{"formula": "clean Pt(111)", "case": "one impact of a neutral 4 eV Xe atom, incidence angle 45° from the surface normal, impact parameters 0.88 and 1.29 Å to two top-layer Pt atoms, slab at 0 K", "xc": "r²SCAN molecular dynamics", "remark": "not checked against measurements; one trajectory, not a mean", "KE of reflected Xe [eV]": 2.11, "scattered Xe energy normalized to its incident energy [%]": 52.7, "angle of reflection θ_r of Xe relative to the normal [degrees]": 45, "angle through which the reflected Xe projectile is deflected from its original direction [degrees]": 90}